DFT results

According to HSE06 hybrid DFT, interstitial Ag in anatase TiO2 (I41/amd) (remark: a lower state may be missing; less sure for a partly filled d or f shell; the host's gap is unsure; this method missed its lab check) has a (+3/+2) triple donor level above the valence band of 1.75 eV, a (+3/+2) triple donor level below the conduction band of 1.94 eV, a (+2/+1) double donor level above the valence band of 2.01 eV and a (+2/+1) double donor level below the conduction band of 1.67 eV.

At the r2SCAN with HSE06 band edges level, tantalum at an interstitial site (Ta_{i}) in cubic calcium fluoride (Fm-3m, cubic) (remark: a lower state may be missing; spin-orbit coupling matters here, and is left out; less sure for a partly filled d or f shell; an unsure finite-size correction; the host's gap may be too narrow) shows a (+4/+3) transition level above the valence band of 3.32 eV, a (+4/+3) transition level below the conduction band of 6.12 eV, a (+3/+2) triple donor level above the valence band of 5.71 eV, a (+3/+2) triple donor level below the conduction band of 3.74 eV, a (+2/+1) double donor level above the valence band of 6.61 eV and a (+2/+1) double donor level below the conduction band of 2.83 eV.

According to HSE06 hybrid DFT, Ir on Pt's site beside a vacancy of S in free-standing monolayer 1T-PtS2 (remark: the defect holds the carrier little better than the perfect sheet does; such values missed their lab check) has a (-1/-2) double acceptor level above the valence band of 3.10 eV, a (-1/-2) double acceptor level below the conduction band of -0.41 eV and a Fermi-level position of the -1/-2 charge-state transition, with the vacuum level as zero of -3.92 eV.

At the HSE06 hybrid DFT level, Ir on In's site in ZnInGaO4 (R3m) (remark: spin-orbit coupling matters here, and is left out; less sure for a partly filled d or f shell; the host's gap may be too narrow) shows a (+2/+1) double donor level above the valence band of 0.84 eV, a (+2/+1) double donor level below the conduction band of 2.20 eV, a (+1/0) donor level above the valence band of 1.92 eV and a (+1/0) donor level below the conduction band of 1.11 eV.

At the HSE06 hybrid DFT level, a vacancy of Te beside a vacancy of Te across the layer in free-standing monolayer 2H-MoTe2 (remark: such values missed their lab check) shows a (0/-1) acceptor level above the valence band of 1.18 eV, a (0/-1) acceptor level below the conduction band of 0.39 eV and a Fermi-level position of the 0/-1 charge-state transition, with the vacuum level as zero of -4.04 eV.

According to HSE06 hybrid DFT, the carbon–phosphorus complex (CSi–PSi) in beta-silicon nitride (in its lowest form at each charge) (remark: not checked against measurements) has a (0/-1) acceptor level above the valence band of 3.79 eV, a pressure coefficient of the (0/-1) charge transition level with respect to the valence band edge of 12 meV/GPa and a pressure coefficient of the depth of the (0/-1) charge transition level below the conduction band edge of 2 meV/GPa.

At the r2SCAN with HSE06 band edges level, lithium incorporated on the yttrium sublattice (LiY) in cubic yttrium(III) oxide (Ia-3, cubic) (on the 8a site with 6 O neighbours at a mean 2.28 Å) (remark: the host's gap may be too narrow; the carriers probably lie mostly on the host's atoms) shows a (+2/+1) double donor level above the valence band of 0.92 eV and a (+2/+1) double donor level below the conduction band of 4.73 eV.

At the DD-RSH-CAM level, aluminum at an interstitial site (Al_{i}) in rhombohedral Bi3SbTe6 (R-3m, rhombohedral) (an ordered alloy) (remark: a lower state may be missing; spin-orbit coupling matters here, and is left out; a charge may not be stable; this method missed its lab check) shows a (+3/+1) transition level above the valence band of 0.27 eV and a (+3/+1) transition level below the conduction band of 0.31 eV.